Computed values

Q: What does DFT (r2SCAN) give for the (110) platinum manganese surface (space group P4/mmm, tetragonal)?
A: The specific surface energy is 2.09 J/m^2.

Q: What does DFT (r2SCAN) give for the (112) surface of BaGdCuO2(BO3) (space group P4bm) (remark: may be polar)?
A: The specific surface energy is 1.11 J/m^2.

Task: estimate the DFT (r2SCAN) result for a (110)-oriented surface of galena (lead sulphide) (space group Fm-3m, cubic).
Answer: specific surface energy 0.30 J/m^2

Q: What does DFT (r2SCAN) give for the (100) surface of MnIn4 (space group Im-3m)?
A: The specific surface energy is 0.76 J/m^2.